Computed values

BaBi2V4O16 (space group No. 147) by r²SCAN+rVV10 -> modulus of rigidity (G) 21 GPa, Young modulus 53 GPa
SrAl2Ge2 (space group No. 164) by r2SCAN -> modulus of rigidity (G) 46 GPa, Young modulus 110 GPa
Ba7ThTa15MoO48 (space group No. 143) by r2SCAN -> modulus of rigidity (G) 39 GPa, Young modulus 101 GPa
NaGa6Al2TaN10 (space group No. 160) by r2SCAN -> modulus of rigidity (G) 98 GPa, Young modulus 247 GPa
BaZn3S4 (space group P3121) by r²SCAN+rVV10 -> modulus of rigidity (G) 31 GPa, Young modulus 80 GPa
RbMg6(BF4)F12 (space group C2/m) by PBEsol -> modulus of rigidity (G) 20 GPa, Young modulus 51 GPa
HfTaNbC3 (space group C2/m) by r2SCAN -> modulus of rigidity (G) 218 GPa, Young modulus 526 GPa
YBe2 (space group P6/mmm) by r²SCAN+rVV10 -> modulus of rigidity (G) 40 GPa, Young modulus 102 GPa
Na2HfGeO5 (space group No. 36) by r²SCAN+rVV10 -> modulus of rigidity (G) 55 GPa, Young modulus 141 GPa
Ti4Nb2V2Re4Hg3 (space group No. 65) by r2SCAN -> modulus of rigidity (G) 70 GPa, Young modulus 182 GPa
Pt2GaSi3 (space group No. 160) by r2SCAN -> modulus of rigidity (G) 36 GPa, Young modulus 102 GPa
As3S4Cl (space group Pmn21) by r2SCAN -> modulus of rigidity (G) 6 GPa, Young modulus 15 GPa